Computed values

- trigonal Se in P3_221: DFT-PBEsol density 5.438 g/cm³, mean distance to the nearest neighbour 2.437 Å, lattice constant a 4.039 Å, lattice constant c 5.121 Å, mean distance from the Se site to its 6 nearest neighbours 2.929 Å [expt.: density = 4.79 g/cm³ (metallic, 298 K), a = 4.35, c = 4.96 Å (A8)]
- Ta2W5 in C2/m, biaxially strained by +2% in the (001) plane: DFT-PBEsol density of states within about 0.2 eV of the Fermi level 0.417 states/eV per atom, energy relative to the unstrained cell 18.93 meV/atom, mean in-plane stress, positive in tension 9.227 GPa
- C8H12N4 in P-1, ε_[001] = +1.2%, uniaxial: HSE06+D3 calculated band gap 4.8 eV
- Fe3PtNi2 in Pmma: DFT-PBEsol net moment 1.6 μB per atom
- CrCoGe in P-62m: DFT-PBEsol energy of formation -0.1 eV per atom
- NbCo2 in P6_3/mmc, ε_[0001] = -1.5%, uniaxial: HISS net moment 1.5 μB per atom
- rock-salt RbF in Fm-3m, +2% uniaxial strain along [110]: PBEsol+SOC calculated band gap 5.6 eV [expt.: unstrained RbF (Fm-3m): band gap = 10.4 eV]
- MnPd2Au in Fm-3m: TM net moment 1.1 μB per atom
- RuAg2Cu3 in P3m1: DFT (r2SCAN) volume 14 Å³ per atom
- Pd2AuTl in P4_2/mmc, at a pressure of 2 GPa: DFT (r2SCAN) volume 17 Å³ per atom
- scheelite-type KTcO4, biaxially strained by +1.6% in the (001) plane: rSCAN mean electron mass 2.72 electron masses
- Pd5Ni in C2/m: hybrid DFT (HSE06) (remark: doubtful: the cell isn't fully relaxed) volume 15 Å³ per atom